With SevenNet-0 (machine-learned potential), we obtain for CdMgZnTe3 (Cm) an atomic volume of 33.3 Å³ per atom.

With HSEsol+SOC, we obtain for Y2Ni2Te (P-6m2) (-2% biaxial strain in the (0001) plane) an atomic volume of 21.2 Å³ per atom.

Calculations on InAlN2 (R-3m) with DFT (r2SCAN) yield an atomic volume of 10.4 Å³ per atom.

Calculations on MnBeZn2O4 (I-42m) (ε_[110] = -0.8%, uniaxial) with hybrid DFT (HSE06) yield an atomic volume of 10.6 Å³ per atom.